Simulation summary

amorphous InGaZnO4 of low density (5.24 g/cm³), Zn atom (neighbours O at 1.85, 1.86 and 1.90 Å; nearest metal Ga at 3.10 Å; 2.3 Å from the defect) at an O vacancy (charge +2; the missing O was bonded to 2 Ga and 1 Zn; nearest metals Zn at 2.3 Å, Ga at 2.5 Å, Ga at 2.7 Å, In at 3.3 Å and Ga at 3.8 Å) by HSE06 on r²SCAN geometries (remark: such values missed their lab check; a learned potential made the glass; includes a lasting rearrangement of the glass) → quadrupole coupling C_Q of ⁶⁷Zn 57.5 MHz, field-gradient asymmetry η 0.18